First-principles data

compound  case  method  remark  result
gaseous SnMeCl3  name: trichloro(methyl)tin  binary-encounter-Bethe (BEB) theory on G0W0 levels//ωB97X-D3(BJ)  this method missed its lab check  maximum total electron ionization cross section σ_max 16.7 Å²
gaseous As(NHMe)3  name: tris(methylamino)arsine  binary-encounter-Bethe (BEB) theory on G0W0 levels//ωB97X-D3(BJ)  this method missed its lab check  maximum total electron ionization cross section σ_max 21.5 Å²
gaseous Al(OH)(Me-amd)2  name: bis(N,N'-dimethylacetamidinato)(hydroxo)aluminium  binary-encounter-Bethe (BEB) theory on G0W0 levels//ωB97X-D3(BJ)  this method missed its lab check  maximum total electron ionization cross section σ_max 37.1 Å²
gaseous ReO3Cl  name: chlorotrioxorhenium  binary-encounter-Bethe (BEB) theory on G0W0 levels//ωB97X-D3(BJ)  not checked against measurements  maximum total electron ionization cross section σ_max 11.5 Å²; electron impact energy at maximum σ_ion 90 eV
gaseous Al(NCO)  name: (isocyanato)aluminium  binary-encounter-Bethe (BEB) theory on G0W0 levels//ωB97X-D3(BJ)  this method missed its lab check  maximum total electron ionization cross section σ_max 7.95 Å²
gaseous CBrI2  name: bromodiiodomethyl radical  binary-encounter-Bethe (BEB) theory on Hartree-Fock orbitals with an ωB97M-V threshold  this method missed its lab check  maximum total electron ionization cross section σ_max 15.7 Å²
gaseous SnH3Et  name: ethyltrihydridotin  binary-encounter-Bethe (BEB) theory on Hartree-Fock orbitals with an ωB97M-V threshold  this method missed its lab check  maximum total electron ionization cross section σ_max 10.7 Å²
gaseous SiMe3(OAc)  name: (acetato)trimethylsilane  binary-encounter-Bethe (BEB) theory on G0W0 levels//ωB97X-D3(BJ)  this method missed its lab check  maximum total electron ionization cross section σ_max 20.5 Å²
gaseous Te(OH)(OtBu)  name: (tert-butoxo)(hydroxo)tellurium  binary-encounter-Bethe (BEB) theory on G0W0 levels//ωB97X-D3(BJ)  this method missed its lab check  maximum total electron ionization cross section σ_max 20.5 Å²
gaseous Sb(SiH3)2  name: bis(silyl)antimony  binary-encounter-Bethe (BEB) theory on G0W0 levels//ωB97X-D3(BJ)  this method missed its lab check  maximum total electron ionization cross section σ_max 15.1 Å²
gaseous Si(NMe2)3(OMe)  name: tris(dimethylamino)(methoxy)silane  binary-encounter-Bethe (BEB) theory on Hartree-Fock orbitals with an ωB97M-V threshold  this method missed its lab check  maximum total electron ionization cross section σ_max 29.7 Å²
gaseous BH2I  name: iodoborane  binary-encounter-Bethe (BEB) theory on Hartree-Fock orbitals with an ωB97M-V threshold  this method missed its lab check  maximum total electron ionization cross section σ_max 7.90 Å²